First-principles data

## AlBi2In (space group Amm2)
r²SCAN results
volume per atom: 28.4 A^3/atom